PBE0-D3(BJ)//ωB97X-D3(BJ) predicts that the gas-phase dissociative electron attachment e⁻ + IrCp(PH3) → Ir(PH3) + Cp⁻ (remark: not checked against measurements) has a 0 K thermochemical limit for the reaction of 1.54 eV.

ωB97M-V//ωB97X-D3(BJ) gives the gas-phase dissociative electron attachment e⁻ + TiF3(NMe2) → TiF3⁻ + NMe2 (remark: not checked against measurements) a 0 K thermochemical limit for the reaction of 1.95 eV.

PBE0-D3(BJ)//ωB97X-D3(BJ) gives the gas-phase dissociative ionization e⁻ + Ag(dmae) → Ag + dmae⁺ (rearranged) + 2 e⁻ (dmae: 2-dimethylaminoethoxo) (remark: not checked against measurements) a 0 K thermochemical limit for the reaction of 6.94 eV.

r2SCAN-D4//ωB97X-D3(BJ) predicts that the gas-phase ion-pair formation e⁻ + MoCp(CO) → Mo(CO)⁺ + Cp⁻ + e⁻ (remark: not checked against measurements; a ground state's spin is unsure) has a 0 K thermochemical limit for the reaction of 8.79 eV.

CCSD(T)//ωB97X-D3(BJ) gives the dissociative ionization channel Ni(allyl)(g) + e⁻ → Ni⁺(g) + allyl(g) + 2 e⁻ (remark: not checked against measurements; a large triples correction) a 0 K thermochemical limit for the reaction of 9.90 eV.

PBE0-D3(BJ)//ωB97X-D3(BJ) gives the EI fragmentation FeH$_{2}$(CO)$_{2}$ + e⁻ → [CO]⁺ + FeH$_{2}$(CO) + 2e⁻ (gas phase) (remark: not checked against measurements; a ground state's spin is unsure) a 0 K thermochemical limit for the reaction of 15.53 eV.

PBE0-D3(BJ)//ωB97X-D3(BJ) gives the gas-phase dissociative ionization e⁻ + BH3(NHMe2) → BH2(NHMe2)⁺ + H + 2 e⁻ (remark: not checked against measurements) a 0 K thermochemical limit for the reaction of 9.53 eV.

B2GP-PLYP-D3(BJ)//ωB97X-D3(BJ) predicts that the gas-phase dissociative electron attachment e⁻ + CH2=CMeCOOMe → CH3OC(O)CCH2 + CH3⁻ (parent molecule: methyl methacrylate) (remark: not checked against measurements) has a 0 K thermochemical limit for the reaction of 4.36 eV.

PBE0-D3(BJ)//ωB97X-D3(BJ) predicts that gas-phase negative ion formation via e⁻ + SiF(OH)$_{2}$ → Si(OH)$_{2}$ + F⁻ (remark: not checked against measurements) has a 0 K thermochemical limit for the reaction of 1.34 eV.

ωB97M-V//ωB97X-D3(BJ) predicts that the gas-phase dissociative ionization e⁻ + Co(MeCp)(CO) → Co(MeCp) + CO⁺ + 2 e⁻ (remark: not checked against measurements) has a 0 K thermochemical limit for the reaction of 16.03 eV.

r2SCAN-D4//ωB97X-D3(BJ) predicts that the gas-phase ion-pair formation e⁻ + PhSH → C6H5S⁺ (SMILES [S]c1ccccc1) + H⁻ + e⁻ (parent molecule: benzenethiol) (remark: not checked against measurements; a ground state's spin is unsure) has a 0 K thermochemical limit for the reaction of 10.97 eV.

B2GP-PLYP-D3(BJ)//ωB97X-D3(BJ) predicts that the gas-phase reaction e + C$_{2}$H$_{5}$I → CH$_{2}$ICH$_{2}$⁺ + H + 2e with rearrangement of the fragment ion (parent molecule: iodoethane) (remark: this method's mean absolute error is over its lab check's limit) has a 0 K thermochemical limit for the reaction of 11.31 eV.

PBE0-D3(BJ)//ωB97X-D3(BJ) gives dissociative electron ionisation of an isolated TiF(NH$_{3}$) molecule into TiF⁺, neutral NH$_{3}$ and 2 outgoing electrons (remark: not checked against measurements; a ground state's spin is unsure) a 0 K thermochemical limit for the reaction of 7.98 eV.

ωB97M-V//ωB97X-D3(BJ) predicts that the ionizing collision of an electron with a free SiF$_{2}$ClBr molecule producing SiF$_{2}$Br + Cl⁺ + 2e (remark: not checked against measurements) has a 0 K thermochemical limit for the reaction of 17.91 eV.

PBE0-D3(BJ)//ωB97X-D3(BJ) predicts that the gas-phase dissociative ionization e⁻ + SiCl(OMe) → SiCl + OCH3⁺ (rearranged) + 2 e⁻ (remark: not checked against measurements) has a 0 K thermochemical limit for the reaction of 11.92 eV.

CCSD(T)//ωB97X-D3(BJ) gives gas-phase negative ion formation via e⁻ + FNO → NF + O⁻ (remark: not checked against measurements) a 0 K thermochemical limit for the reaction of 4.34 eV.